{"formula": "CdI2-type zirconium(IV) selenide", "xc": "LDA", "c44 [GPa]": 13.48, "ν (Hill average)": 0.211}